First-principles data

1. HfO2 [Pca21], Y on Hf's site next to a vacancy of O: r²SCAN metastable transition level above valence band (-1/-2) 4.71 eV, metastable transition level above valence band (-2/-3) 4.58 eV